DFT results

At the DFT (r2SCAN) level, NiAsP (P21/c) shows a colour CIELAB (L*) of 80, a colour CIELAB (a*) of 0.00, a colour CIELAB (b*) of -1 and a colour CIELAB (C*) of 1.

According to DFT (r2SCAN), Ba2MgCu3Sn4 (P-4m2, tetragonal) has a shear modulus of 30.9 GPa, a Young's modulus of 78.2 GPa, a Poisson ratio of 0.27, a density of 6.48 g/cm³, a hydrostatic bulk modulus of 55.8 GPa and a universal anisotropy index of 0.27.

According to DFT (r2SCAN), MnCoAl2 (P4/mmm, tetragonal) has an elastic constant (C11) of 287 GPa, an elastic constant (C12) of 25.0 GPa, an elastic constant (C13) of 93.3 GPa, an elastic constant (C33) of 173 GPa, an elastic constant (C44) of 147 GPa and an elastic constant (C66) of 71.1 GPa.

At the DFT (r2SCAN) level, Zr5Sb3O (P63/mcm, hexagonal) shows a mean Bader basin volume (Zr) of 15.7 Å³, a mean Bader basin volume (Sb) of 28.7 Å³ and a mean Bader basin volume (O) of 11.7 Å³.

At the DFT (r2SCAN) level, NdCoAl4 (Pmma) shows an interband ε2 (3 eV) of 19 and an interband ε2 (5 eV) of 9.1.

According to r²SCAN+rVV10 shifted to the HSE06 gap, Ge(NH2)2F2 (C2/m, monoclinic) has an onset of direct absorption at 1 per μm of 6.81 eV, a calculated onset above band gap of 1.06 eV, an onset of direct absorption at 10 per μm of 7.70 eV, a direct absorption at 589 nm of 0.00 per μm and an efficiency of an ideal solar cell 0.5 μm thick by direct absorption of 0.0 %.

According to DFT (r2SCAN), Cu2AgAu (Cm) has a field gradient Vzz (Ag) of -1.85 ×10²¹ V/m² and a field gradient's asymmetry (Ag) of 0.30.

According to DFT (r2SCAN), Sc4AgInGa2 (R-3m, rhombohedral) has a plasma frequency of 2.68 eV, a rms Fermi velocity of 2.73 ×10⁵ m/s, a resistivity times mean free path of 21.1 ×10⁻¹⁶ Ω m², a lowest plasma frequency of 2.52 eV, a highest plasma frequency of 2.75 eV and a resistivity times mean free path along best axis of 20.2 ×10⁻¹⁶ Ω m².

According to DFT (r2SCAN), La3NiZn (C2/m, monoclinic) has a quadrupole coupling size (Zn) of 3.54 MHz and a highest NQR line (Zn) of 1.03 MHz.

According to DFT (r2SCAN), RbLa(NH2)4 (C2/c, monoclinic) has an electrons per atom (filled shells, N 2p) of 4.3, a band centre from the valence band top (filled shells, N 2p) of -2.66 eV, an electrons per atom (filled shells, H 1s) of 0.4 and a band centre from the valence band top (filled shells, H 1s) of -5.64 eV.

At the r²SCAN+rVV10 level, Ba8As3NI4 (R-3m, rhombohedral) shows an energy above hull of 41 meV/atom, a cohesive energy of 3.95 eV/atom, a density of 4.93 g/cm³ and a formation energy with spin-orbit coupling of -1.598 eV/atom.

According to r²SCAN shifted to the HSE06 gap, AgCdInF6 (P42nm, tetragonal) has an onset of direct absorption at 1 per μm of 3.74 eV, a calculated onset above band gap of 0.77 eV, an onset of direct absorption at 10 per μm of 6.71 eV, a direct absorption at 589 nm of 0.00 per μm and an efficiency of an ideal solar cell 0.5 μm thick by direct absorption of 0.9 %.